First-principles data

DFT-HSE06 predicts that K2SrGeCl6 [R3] (remark: doubtful: it includes the strain energy of another functional's geometry) has a formation energy of -1.86 eV/atom.
AM05 gives Au2AgIn [I4/mmm] (remark: doubtful: it includes the strain energy of another functional's geometry) a formation energy of -0.14 eV/atom.
DFT-PBEsol gives Li2MgSiSe4 [I-4] a formation energy of -0.96 eV/atom.
DFT-r2SCAN predicts that TiSHI [R3m] (remark: doubtful: it includes the strain energy of another functional's geometry) has a formation energy of -0.89 eV/atom.
DFT-r2SCAN predicts that SnMo4S3Se7 [P3m1] (remark: doubtful: it includes the strain energy of another functional's geometry) has a formation energy of -0.45 eV/atom.
DFT-r2SCAN gives Mg3RhGa2 [Immm] a formation energy of -0.36 eV/atom.
DFT-r2SCAN predicts that Ru7Co [Fm-3m] has a formation energy of 0.19 eV/atom.
SCAN gives Heusler Co2FeSn [Fm-3m] (remark: doubtful: it includes the strain energy of another functional's geometry) a formation energy of -0.13 eV/atom.
MACE-MPA-0 (machine-learned potential) predicts that Ag2ZnGa [Cmmm] has a formation energy of -0.01 eV/atom.
DFT-r2SCAN gives Sr2CaZn [P4mm] a formation energy of -0.09 eV/atom.
DFT-HSE06 gives La2Ag2SiGa [P3m1] (remark: doubtful: it includes the strain energy of another functional's geometry) a formation energy of -0.55 eV/atom.
PET-OMat-S (machine-learned potential) predicts that In3P2Bi [I-4m2] has a formation energy of -0.09 eV/atom.